DFT results

Compound, Symmetry, System, Method, Result
Bi2ZrO5, Pnma, interstitial Ni, "r2SCAN, against HSE06's band edges", donor ionization energy ΔED from the conduction band edge 0.94 eV; energy separation between the deepest defect level and the nearest band edge 0.94 eV
YWN3 (yttrium tungsten nitride), C2/c, palladium dopant on an yttrium site, "r2SCAN, against HSE06's band edges", donor ionization energy ΔED from the conduction band edge 2.09 eV; acceptor transition level relative to the valence band maximum 1.81 eV; energy separation between the deepest defect level and the nearest band edge 1.56 eV